DFT results

rev-vdW-DF2 run on clean Si(001)-2×1, band of the bend of SiH bonded to C and two Si (the lower in wavenumber of 2 such; one mode per cell) at the reacting site after the step SiH4(g) → SiH3* + H* (at the two atoms of one dimer (bare Si and bare C)), 2.4 nm² cell (remark: the product may have lower forms) finished: harmonic wavenumber = 586 cm-1
PBEsol at r²SCAN's lattice run on α-quartz SiO2 [P3221], C on O's site, charge -2, C1 symmetry, local vibrational mode: the only one, in a phonon gap (remark: its lab check passed, but had no case like this) finished: harmonic wavenumber = 995 cm-1